DFT results

compound  system  theory  result
gas-phase TS for protolytic formation of Ti(PH₂)I₃ from TiI₄ and PH₃ with release of HI  singlet path  ωB97X-D3(BJ)  forming H–I bond length 1.73 Å; BO_Mayer(H–I) of the forming bond 0.70
gas-phase TS for protolytic formation of Hf(OH)₂I₂ from Hf(OH)I₃ and H₂O with release of HI  singlet path  ωB97X-D3(BJ)  forming H–I bond length 1.71 Å; BO_Mayer(H–I) of the forming bond 0.76
encounter complex in the gas-phase protolytic reaction of SiH₂I₂ with HN(CH₃)₂ yielding SiH₂IN(CH₃)₂ and HI  singlet  ωB97X-D3(BJ)  H-I internuclear distance for the bond formed in going from reactants to products 2.98 Å; Mayer bond index of the H-I bond that the reaction creates 0.00
homogeneous gas-phase silylation step HfI₄ + SiHCl₃ → Hf(SiCl₃)I₃ + HI  -  ωB97X-D3(BJ)  length of the new hydrogen–iodine bond in the second reaction product 1.61 Å; Mayer bond order (MBO) of the newly formed H–I bond in the second product 0.99